DFT results

| compound | space group | theory | mean atomic volume [Å³/atom] |
|---|---|---|---|
| Ca5Si7 | No. 189 | vdW-DF-cx | 22 |
| NbSbO5 | No. 15 | r²SCAN | 12 |
| Ga2SnTe | I-42d | r2SCANh | 30 |
| MoVHf | No. 74 | r²SCAN | 17 |